Calculated properties

formula & system & theory & remark & ΔG(separated reactants → reactant complex) at 25 °C [kJ mol⁻¹] & free energy of the Si–O bond-forming transition state TS1 relative to the isolated reactants at 25 °C [kJ mol⁻¹] & ΔG of the first intermediate (adduct) vs. separated reactants at 25 °C [kJ mol⁻¹] & ΔG(separated reactants → adduct Int2) at 25 °C [kJ mol⁻¹] & ΔG(separated reactants → H-transfer TS3) at 25 °C [kJ mol⁻¹] & ΔG(INT3, adduct) vs. separated reactants at 25 °C [kJ mol⁻¹] \\
\hline
acid-hydrolytic rupture of the Si–N linkage of SiF$_3$-N(SiH$_3$)$_2$ (a molecular model of silicon nitride) by H$_3$O⁺ in aqueous media & extra explicit waters: 3, etchant: 1 M, mechanism: associative & ωB97M-V/SMD//B3LYP-D4 & this method missed its lab check & 37.0 & 56.4 & 54.3 & 58.4 & 70.7 & 31.2 \\